First-principles data

Ti9ZnAl2 in P4/mmm by DFT-r2SCAN => elastic constant (C11) 161 GPa, elastic constant (C12) 76.3 GPa, elastic constant (C13) 84.1 GPa, elastic constant (C33) 169 GPa, elastic constant (C44) 87.6 GPa, elastic constant (C66) 87.5 GPa